Simulation summary

Calculations on ZnCu3O4 [Pm-3m] with SevenNet-l3i5 (machine-learned potential) (remark: doubtful: the cell and its end members may not have kept one structure) yield a ΔH_mix relative to ZnO (Fm-3m) and CuO (Fm-3m) of -1.800 meV atom⁻¹.